DFT results

a-SiO$_2$ (4.1 OH/nm²), band of the bend of OH bonded to Si (mixed with the motion of the slab's own bonds; the lower in wavenumber of 2 such; one mode per cell) at the reacting site before the step O-H* + SiPh(OMe)3 → O-SiPh(OMe)2* + MeOH, 1.5 nm² cell; r²SCAN+rVV10 (remark: not checked against measurements; one small patch, and a learned potential made the glass; less sure, as it couples to atoms that were held); infrared intensity per cell for polarization perpendicular to the surface 20 km/mol
added sulfur atom in amorphous Ta$_2$N, in one cell, at the highest saddle of the easiest endless path, with nearby atoms Ta 2.25, Ta 2.34, Ta 2.38, Ta 2.44, Ta 2.53, Ta 2.78 Å away, without zero-point energy; RPBE on rescaled r²SCAN geometries (remark: not checked against measurements; an unconverged hop may be higher; for H in metallic glasses such barriers are mostly above the measured ones; a learned potential made the glass); per-atom activation energy of the permeation coefficient with spin-triplet S$_2$ gas as the reference 1.07 eV
monoclinic HfO$_2$, (Sn$_{Hf}$–H$_{i}$) defect complex, net spin 1 μB at charge -2 and 0 μB at charge -3; HISS (remark: one charge is never the lowest (negative U); the pair isn't bound at some charges; such values missed their lab check); photon energy of vertical emission on electron capture at charge -2, if radiative 0.20 eV; vertical photoionization energy for electron emission from charge state -3 2.87 eV
the reaction TiCp2* → Ti(Cp)* + (Cp)* on Si-terminated TiSi(210) (axes b < c < a); RPBE//rev-vdW-DF2 (remark: this method puts whole depositions too far uphill; the surface itself rearranges); ΔE$_{rxn}$ (species adsorbed separately) -0.49 eV
a shorted capacitor of polar (Pca21) Hf0.5Zr0.5O2 (001) between N-ended TiN(111) electrodes, 8 cation planes thick, ordered alloy, rock-salt TiN strained to fit the film, abrupt single-domain model, polarization counted from cubic fluorite, with 1 O added for each outermost cation at its top interface, polarized toward the top interface, at the interface that the polarization points toward; r²SCAN+rVV10 (remark: not checked against measurements; an electrode reconstructed; the film reconstructed here); Hf(film)–Ti(electrode) contacts per unit interface area 8.8 per nm²; smallest interatomic separation between film-side Hf and electrode-side Ti 3.14 Å; average length of interfacial contacts between Hf atoms of the film and Ti atoms of the electrode 3.45 Å; Zr(film)–Ti(electrode) contacts per unit interface area 8.8 per nm²; smallest interatomic separation between film-side Zr and electrode-side Ti 3.26 Å; average length of interfacial contacts between Zr atoms of the film and Ti atoms of the electrode 3.47 Å
pristine (111) facet of Al, ordered monolayer of the alcohol C10H5F17O (R-OH → RO* + ½ H2, R = 1H,1H,2H,2H-perfluorodecyl), 3.63 molecules per nm², 1 per cell; rev-vdW-DF2 (remark: this kind of calculation missed its lab check; such changes were mostly too negative; a thicker slab binds a little more weakly); Φ$_{coated}$ − Φ$_{uncoated}$ 0.12 eV
HfZrO$_4$ (space group Pc, No. 7), W$_{Hf}$, polar orthorhombic phase, Hf and Zr in alternate (001) planes, charge -1, spin 3/2, about C1 symmetry, nucleus: W with 6 O at 2.06 to 2.21 Å, part of the defect and with the most spin; PBEsol on HSE06 geometries (remark: transition-metal guests' couplings missed their lab check; the orbital term is left out, and may be large; the isotropic part lacks core polarization); anisotropic ¹⁸³W hyperfine coupling constant b (A∥ = a + 2b) -2.89 MHz
pristine Mo(110) slab, band of the umbrella of CH3 bonded to Al and Mo (one mode per cell) at the reacting site after the step AlHMe2 → AlMe2* + H*, 1.1 nm² cell; r²SCAN+rVV10 (remark: such values missed their lab check in r2SCAN+rVV10; the product may have lower forms); harmonic frequency 1215 1/cm; harmonic wavenumber ν̃ of the deuterated analogue (D instead of H) 918 1/cm
Si (space group Fd$\bar{3}$m, No. 227), interstitial Ta at the Frank partial of vacancy type, Burgers vector 1/3⟨111⟩, line along ⟨110⟩, fault plane (111), core structure: 5/7 ring, with every atom fourfold, one defect per 15.4 Å of line; dielectric-dependent r²SCAN hybrid on r²SCAN geometries (remark: the same calculation in r2SCAN missed its lab check); binding energy to the dislocation in charge state 0 (positive = attractive) 1.68 eV
glassy GeS$_2$, one Cl2 molecule, at one cell's lowest site, centred 2.84 Å from the nearest atom of the undisturbed glass, closest contact Cl to S 2.61 Å; r²SCAN+rVV10 (remark: not checked against measurements; a learned potential made the glass; for the intact gas, which may also react with the glass); dissolution energy (referenced to the free gas, negative if favorable) -0.47 eV; zero-point vibrational energy (ZPVE) correction to the solution energy 0.02 eV
Pt (space group Fm$\bar{3}$m, No. 225), close-packed step with a triangular microfacet (type B) between (111) terraces, unreconstructed, one layer high; r²SCAN+rVV10 on rescaled PBEsol geometries (remark: this method missed its lab check; run without spin, though a magnetic state lies lower); isolated-step energy per unit length (extrapolated from terrace widths of 5.6 to 15.2 Å) 86.4 meV/Å
clean (2×2)-reconstructed InN(0001) with indium adatoms, reaction N2H4(g) → NH2* + NH2* (dissociative adsorption; NH2 goes to the In rest atom and NH2 to the In adatom) at an adatom and the nearest rest atom (bare In and bare In), 1.30 nm² cell; HSE06-D3(BJ)//r²SCAN+rVV10 (remark: not checked against measurements; its electronic state is in doubt); adsorption energy before reaction (negative if bound) -2.02 eV; reaction energy relative to the separated reactants -3.61 eV
beta-gallia (space group No. 12), Tc dopant on a Ga site, charge +2, spin 1, on the Ga site with 6 O at a mean 2.00 Å, about C1 symmetry, nucleus: Ga with 4 O at 1.82 to 1.87 Å, 3.39 Å from the atom with the most spin; PBEsol on HSE06 geometries; ⁶⁹Ga quadrupole coupling constant 20.4 MHz; net spin within the atom's Voronoi cell 0.009 electrons
monoclinic ZrO$_2$ (space group P2$_1$/c, No. 14), (Ge$_{Zr}$–La$_{Zr}$) defect complex, in its lowest form at each charge; DD-r²SCAN (remark: not checked against measurements); trace of the relaxation volume tensor for q = -1, E$_F$ at the VBM 10.3 Å³; defect relaxation volume in charge state -1 at E$_F$ = E$_{CBM}$ 10.0 Å³; formation energy shift per percent of tensile biaxial (001) strain, q = -1, at E$_F$ = E$_V$ -55 meV/%; strain derivative of the defect formation energy under uniaxial tension along [100], charge state -1, Fermi level at the VBM -96 meV/%
gas-phase abstraction reaction of Cl atoms with SiH(CH$_3$)$_3$ to give Si(CH$_3$)$_3$ and HCl; r²SCAN-D4//ωB97X-D3(BJ) (remark: the same calculation in ωB97M-V missed its lab check on activation energies; the saddle lies below the separated products); ΔH‡(298 K) relative to separated reactants on the doublet surface -90.8 kJ/mol
a shorted capacitor of wurtzite Al0.86B0.14N (0001) between N-ended NbN(111) electrodes, 8 cation planes thick, ordered alloy with zigzag chains of the rarer cation, rock-salt NbN strained to fit the film, single domain; TASK on r²SCAN+rVV10 geometries (remark: the same calculation in HSE06 missed its lab check; an electrode reconstructed; an interface reacted); n-type Schottky barrier with polarisation pointing away from the interface 4.22 eV; electron barrier Φ$_e$ at the interface with positive bound polarization charge 3.30 eV; Schottky barrier for holes Φ$_{Bp}$ (P away from the contact) 1.46 eV; Φ$_p$ (P pointing toward the interface) 2.39 eV
H$_2$O$_2$* → OOH* + H* on Rh(111) precovered with 9.9 CO/nm², 1.01 nm² cell; RPBE//rev-vdW-DF2; E$_{TS}$ − E(gas-phase reactant) 1.56 eV
OsAl (space group Pm$\bar{3}$m, No. 221), Ta diffusing by the vacancy mechanism, on Al's site, paired with a vacancy of Al; optB86b-vdW on r²SCAN geometries (remark: the same calculation in r2SCAN missed its lab check); activation energy of diffusion at a fixed vacancy concentration 4.74 eV
hexagonal La2O3 (space group P-3m1), Hf on La's site next to interstitial O, charge -1, C3 but nearly C3v symmetry; r2SCAN (remark: the structure may be metastable in r2SCAN); O–Hf bond length at the defect 1.938 Å; total magnetic moment (spin contribution) 0 μB
alpha-SnO (space group P4/nmm), F on O's site next to interstitial H, charge +2, C1 symmetry; RPBE at r²SCAN's lattice; length of the H–O bond at the defect center in a supercell of 72 lattice sites with single-k-point sampling 0.991 Å; length of the shortest F–Sn bond at the defect center in a supercell of 72 lattice sites with single-k-point sampling 2.288 Å
NaCl (space group Fm$\bar{3}$m, No. 225), in shear on (001) along [110], other stresses relaxed; RPBE (remark: not checked against measurements); engineering shear strain at peak shear stress 28 %
Ge(110), with one H on each top Ge atom, etch step (*Ge)(*GeH)2Ge(OH) + H2O(g) + NH3(g) → (*GeH)2Ge(OH)2 + *GeH + NH3(g) (H2O breaking the Ge-Ge back bond, with NH3 as the proton's relay), 1.36 nm² cell; r²SCAN+rVV10 (remark: this method missed its lab check on barriers; a higher saddle may lie on the way; the saddle covers only a later part of the step; the saddle covers only part of the step); E(TS) − E(adsorbed products) 0.80 eV
Zn$_2$SnO$_4$ (P$_{4122}$) with 6.25% of the O sites occupied by Cl (3.1×10²¹ cm⁻³), periodic array of neutral dopants, site beside 3 Zn and 1 Sn, at the undoped r2SCAN lattice, no spin-orbit coupling; TASK on r²SCAN geometries (remark: not checked against measurements); Fermi level relative to the conduction band minimum of the undoped host at the same electron concentration with a jellium background 1.843 eV
Ga$_7$AlAs$_8$ (space group F$\bar{4}$3m, No. 216), Fe$_{Al}$, an ordered alloy; r2SCAN; unpaired electron number in the q = 0 state 5; unpaired electron number in the q = -1 state 4; on-site magnetic moment of Fe in the 0 charge state, integrated over the PAW sphere 3.57 μB; on-site magnetic moment of Fe in the -1 charge state, integrated over the PAW sphere 3.26 μB